Computed values

[r2SCAN] sphalerite ZnSe, interstitial H, charge -1, C2v symmetry, local vibrational mode: the highest of 3, an asymmetric Zn-H-Zn stretch (remark: the structure may be metastable in r2SCAN): mode kinetic energy fraction on the defect H = 0.99, displacement angle θ relative to ⟨110⟩ (defect H) = 1 degrees
[RPBE//rev-vdW-DF2] Si3H8 adsorbed on Si-terminated CoSi2(111) precovered with 3.4 (EtCp) per nm², 1.49 nm² cell (remark: the same calculation in rev-vdW-DF2 missed its lab check on clean surfaces; the layer has a lower arrangement that the search missed): chemisorption or physisorption energy (negative if bound) = 0.34 eV
[binary-encounter-Bethe (BEB) theory on G0W0 levels//ωB97X-D3(BJ)] gaseous WF5Cl, name: chloropentafluorotungsten (remark: not checked against measurements): peak total electron-impact ionisation cross-section = 12.5 Å², electron energy E_max at peak ionization cross section = 105 eV
[r2SCAN] amorphous HfO2 after 0.8 per nm² O-to-2 Cl replacements on the bare surface, recoil ejection of Hf from the surface, 0 K, 1.19 nm² cell, Hf kicked outward along the normal, 5 Hf-O and 1 Hf-Cl bonds to the surface, 1.50 Å below the topmost atom (remark: not checked against measurements; a learned potential made the glass): unrelaxed binding energy of Hf (cost of removal as a neutral atom, all atoms fixed) = 23.94 eV
[r2SCAN+rVV10] TiO2:W (rutile, 2 W_Ti and 1 V_Ti in 16 formula units), lowest arrangement found, stress-free, space group Fmmm, the ideal rutile cell's axes a ≤ b (remark: not checked against measurements): a-axis length = 4.608 angstrom, lattice parameter b = 4.608 angstrom, cell parameter along the c axis = 2.944 angstrom, cell volume per formula unit = 31.26 Å³, maximum angular distortion of the unit cell from 90° = 0.4 degrees
[ωB97X-D3(BJ)] TS for the homogeneous vapor-phase exchange of ligands that converts SiHCl2CH3 and Al(CH3)3 into SiCl2(CH3)2 and AlH(CH3)2, via the spin-singlet route: imaginary frequency magnitude = 117 1/cm, length of the extra silicon-aluminum bond connecting the two reaction partners = 2.61 angstrom, Si-Al Mayer bond order (extra bond between the reactants) = 0.31, overall charge on the first reactant's atoms by Hirshfeld (stockholder) partitioning = -0.12 e
[r2SCAN+rVV10] OH-terminated α-cristobalite SiO2(101) with 4.9 OH nm⁻² as single silanols, reaction Ga-O-H* + SiMe3(NMe2) → Ga-O-SiMe3* + HNMe2 (next cycle's ligand exchange; following O-H* + GaMe3 → O-GaMe2* + CH4 and then O-GaMe2* + H2O → O-GaMe(OH)* + CH4 and then O-GaMe(OH)* + H2O → O-Ga(OH)2* + CH4; the grafted Ga is bonded to one O and one OH of the surface), computational cell spanning 1.63 nm^2 (remark: the starting surface has a lower form): ΔE_ZPE for the forward barrier from the adsorbed state = -0.04 eV, ΔZPE‡ relative to the separated reactants = -0.03 eV, zero-point energy correction to the reaction energy (separated reactants to separated products) = 0.06 eV
[r2SCAN+rVV10] Hf0.5Zr0.5O2:(Sc,Mo) in the polar Pca2₁ phase, on 12.5% and 6.25% of cation sites respectively, stress-free, one Hf13Zr13Sc4Mo2O64 SQS, monodomain, 1 = long axis, 3 = polarization direction with fluorite as the nonpolar reference: clamped-ion contribution to the piezoelectric constant e33 = 0.63 C/m2, e33 (internal-strain contribution) = -2.42 C/m2, clamped-ion elastic constant C33 = 438 GPa
[LAK on r2SCAN geometries] amorphous In-Zn-O with In:Zn = 1:2, Zn atom (bonded to 4 O; 3.96 Å from the defect) at an O vacancy holding one H (charge -1; as H on metal; the missing O was bonded to 2 In and 2 Zn; nearest metals Zn at 1.9 Å, In at 1.9 Å, Zn at 2.4 Å, In at 2.6 Å and Zn at 3.0 Å) (remark: such values missed their lab check; a learned potential made the glass; it may ionize in a larger cell; metals trap two of the electrons, and in HSE06 such forms are almost never as stable as charge +1): C_Q (e²qQ/h) of ⁶⁷Zn = 25.0 MHz
[PBE0-D3(BJ)//ωB97X-D3(BJ)] gas-phase insertion WH2Cp2 + SiF2 → WH(SiHF2)Cp2 (remark: the same calculation in ωB97M-V missed its lab check on activation energies): activation enthalpy at 298 K relative to the separated reactants on the singlet surface = 70.5 kJ mol⁻¹
[PBEsol] Cu in Fm-3m, No. 225, randomly placed Ar atoms on Cu sites, c = 5.8/100 per lattice site (remark: the lattice partly rebuilt itself on relaxing; a cell changed shape, which a film might not allow): typical nearest-neighbour Ar–Ar separation = 2.85 angstrom, typical interatomic distance from argon to the closest copper atom = 2.53 angstrom, typical nearest-neighbour Cu–Cu separation = 2.44 angstrom
[HISS] wurtzite ZnO, Se-on-O substitution, total spin moment of 1 μB in the +1 charge state and 0 μB in the 0 charge state (remark: such values missed their lab check): Franck–Condon relaxation energy in charge state +1 after a vertical transition from charge state 0 = 0.65 eV, HR factor, q = +1, starting at the q = 0 geometry = 22, effective phonon energy at charge +1, +1/0 configuration coordinate = 24 meV, Franck–Condon relaxation energy in charge state 0 after a vertical transition from charge state +1 = 0.77 eV, HR factor, q = 0, starting at the q = +1 geometry = 22, effective phonon energy at charge 0, +1/0 configuration coordinate = 29 meV
[DD-PBE0 on HSE06 geometries] β-Ga2O3, pair made of a Li-on-Ga substitution and interstitial Li, charge 0, spin 1/2, on the Ga site with 4 O at a mean 1.84 Å, about C1 symmetry, nucleus: Ga with 4 O at 1.82 to 1.86 Å, 3.31 Å from the atom with the most spin (remark: a lower, rearranged state exists): C_Q(⁶⁹Ga) = 16.2 MHz, spin-up minus spin-down electron count in the atom's Voronoi cell = -0.002 electrons
[PBEsol ΔSCF on r2SCAN+rVV10 geometries] hydroxylated α-Al2O3(0001), with 15.3 bridging OH per nm², N atom (in a molecule with no bond to the surface; bonded to 2 C and Si; accepting an H bond from O) of intact adsorbed trimethyl(pyrrolidino)silane, coverage 0.73 per nm² (remark: not checked against measurements): core-level N 1s binding-energy shift (relative to N bonded to 2 C and Si in gaseous SiMe3(NC4H8)) = -0.57 eV
[r2SCAN+rVV10] acetic acid adsorbed on Si(100)-(2×1), with one Br on each dimer atom, molecular adsorption, coverage 0.85 nm⁻²: net Bader charge of the adsorbate = -0.01 e, change in vacuum level on adsorption = -0.05 eV
[PBEsol on r2SCAN+rVV10 geometries] a free-standing (101) film of 8 cation layers cut from polar orthorhombic (Pca21) ZrO2, polar axis c, with 3 H2O taken up on each face and 1 × (H⁺ taken off on the positive face and H⁺ added on the negative face) per 37 Å² cell (remark: not checked against measurements; the bare film is only metastable): H2O uptake energy per cell with respect to the clean slab (negative values favor uptake) = -9.124 eV